## Tl2SnCl6 in Fm-3m, on the lattice of K2SnCl6
DFT (PBE) results
remark: doubtful
directionally averaged hole effective mass (harmonic mean): 1.789 m0

## Al₄HfZrC₅ in R3m, No. 160, (0001) plane strained biaxially by -1.2%
rSCAN results
DOS near EF (about ±0.4 eV): 0.139 states/eV per atom